When the (11-20) surface of CoSc7Cl12 (R-3) (ending in Cl over Cl, from the bulk band edges) is calculated with DFT-r2SCAN, the ionization energy is 4.19 eV.
We ran DFT-HSE06 on the (0001) facet of rhombohedral NiRuF6 (R-3) (terminated by a half layer of Ni over 3 F, from the bulk band edges) and found that its ionization energy is 9.91 eV.
When the (010) surface of Rb2SnAs2 (Ibam) (ending in Rb over As, from the bulk band edges) is calculated with r2SCAN+rVV10, the ionization energy is 2.94 eV.
We ran DFT-r2SCAN on the (110) facet of tetragonal Sr2ZnGe2O7 (P-421m) (terminated by Sr over 2 O, from the bulk band edges) and found that its ionization energy is 5.65 eV.
When the (111) facet of L21 Ru2CrGe (terminated by Ge over Ru, from the bulk band edges) is calculated with DFT-r2SCAN, the ionization energy is 4.56 eV.
When the (010) facet of orthorhombic GaVO4 (Cmcm) (terminated by a half layer of Ga over 2 O, from the bulk band edges) is calculated with DFT-r2SCAN, the ionization energy is 8.79 eV.
We ran r2SCAN+rVV10 on the (10-11) facet of rhombohedral KBiSe2 (R-3m) (terminated by a half layer of Bi over Se, from the bulk band edges) and found that its ionization energy is 4.71 eV.
We ran DFT-HSE06 on the (10-2) facet of monoclinic AlSiO3(OH) (P21/c) (terminated by O over O and SiH, from the bulk band edges) and found that its ionization energy is 9.39 eV.
When the (101) facet of tetragonal Cs3MgH5 (I4/mcm) (terminated by a half layer of H over H and Cs, from the bulk band edges) is calculated with DFT-HSE06, the ionization energy is 4.36 eV.
When the (001) facet of triclinic CuNbO3F (P-1) (terminated by O over O and Cu, from the bulk band edges) is calculated with DFT-HSE06, the ionization energy is 7.80 eV.
We ran r2SCAN+rVV10 on the (11-20) facet of rhombohedral CoSc7I12 (R-3) (terminated by I over I, I and Sc, from the bulk band edges) and found that its ionization energy is 4.52 eV.
We ran DFT-HSE06 on the (001) facet of monoclinic C4H3KN2O4 (C2/c) (terminated by H over CO, from the bulk band edges) and found that its ionization energy is 6.58 eV.